Ru<sub>3</sub>Sn<sub>2</sub>Ta<sub>2</sub> [No. 160]; r2SCAN; largest shear thickness coupling k2: 2.5 %; largest clamped film e31f: 1.60 C/m²; largest harvesting figure: 5.6 GPa
CaIn<sub>4</sub>Rh [No. 51]; r2SCAN; resistivity rise at 300 K: 0.35 % per K; resistivity at 77 K: 3.6 μΩ cm; resistivity of 8nm wire along best of three axes at 300 K: 31 μΩ cm; current weighted mean free path at 300 K: 17 nm; Drude lifetime at 300 K: 20 fs; electronic thermal conductivity by Wiedemann Franz at 300 K: 40 W/(m K)
double perovskite Ba2CoMoO6; HSE06; electronic permittivity: 4.94; refractive index: 2.22; birefringence: 0.000; reflectance below the gap: 0.144; electronic polarisability: 18.0 Å³ per formula unit
AlHf<sub>2</sub>Pt<sub>2</sub>Sb [No. 122]; r2SCAN (remark: without LO-TO splitting); highest zone-center phonon frequency: 304 cm-1
F<sub>3</sub>Zn [No. 167]; r2SCAN (remark: may be too low, without LO-TO splitting); highest phonon frequency: 520 cm-1
As<sub>4</sub>HfNi<sub>3</sub>PdZr<sub>2</sub> [No. 6], n-type carriers; r2SCAN + spin-orbit coupling (remark: The undoped crystal's own electrons and holes change the coefficient by 10 μV/K or more up to 10²¹ per cm³ at 300 K, up to 10²¹ at 600 K and up to 10²¹ at 900 K, and the second set's often at heavier doping and lower temperature too. Those values hang on the overlap, and on giving electrons and holes the same relaxation time. r2SCAN can close a real gap. HSE06 gives these bands no gap); highest power factor over relaxation time (300 K): 2.4 ×10¹⁰ W/(m K² s); highest power factor over relaxation time (600 K): 4.5 ×10¹⁰ W/(m K² s); highest power factor over relaxation time (900 K): 4.4 ×10¹⁰ W/(m K² s)
AuK<sub>5</sub>P<sub>2</sub> [No. 194]; r2SCAN and r2SCAN+rVV10 (remark: has imaginary modes); electronic permittivity: 5.24; ionic permittivity: 6.23; refractive index: 2.29; birefringence: 0.548; reflectance below the gap: 0.154; electronic polarisability: 35.4 Å³ per formula unit
ethylene glycol (C<sub>2</sub>H<sub>6</sub>O<sub>2</sub>); r2SCAN+rVV10; vibrational free energy (50 K): 239 meV/atom; vibrational free energy (100 K): 238 meV/atom; vibrational free energy (200 K): 232 meV/atom; vibrational free energy (298 K): 224 meV/atom; vibrational free energy (600 K): 181 meV/atom; vibrational free energy (1000 K): 91 meV/atom